Calculated properties

CaBiO3 (P21/c) by r2SCAN meta-GGA => field gradient Vzz (Ca) -3.44 ×10²¹ V/m², field gradient's asymmetry (Ca) 0.66, quadrupole coupling size (Ca) 3.39 MHz, highest NQR line (Ca) 0.693 MHz
YPd$_{3}$As$_{2}$ (P$\bar{3}$m1) by r2SCAN meta-GGA => field gradient Vzz (Y) -0.54 ×10²¹ V/m², field gradient's asymmetry (Y) 0.00, field gradient Vzz (As) 1.21 ×10²¹ V/m², field gradient's asymmetry (As) 0.00, quadrupole coupling size (As) 9.11 MHz, highest NQR line (As) 4.56 MHz
CaThRh$_{4}$ (F$\bar{4}$3m) by r2SCAN meta-GGA => field gradient Vzz (Ca) 0.00 ×10²¹ V/m², field gradient Vzz (Th) 0.00 ×10²¹ V/m², field gradient Vzz (Rh) -6.87 ×10²¹ V/m², field gradient's asymmetry (Rh) 0.00
TaNb$_{2}$Ge (I$\bar{4}$) by r2SCAN meta-GGA => field gradient Vzz (Ta) -15.4 ×10²¹ V/m², field gradient's asymmetry (Ta) 0.57, quadrupole coupling size (Ta) 1183 MHz, highest NQR line (Ta) 245 MHz, field gradient Vzz (Ge) 6.63 ×10²¹ V/m², field gradient's asymmetry (Ge) 0.35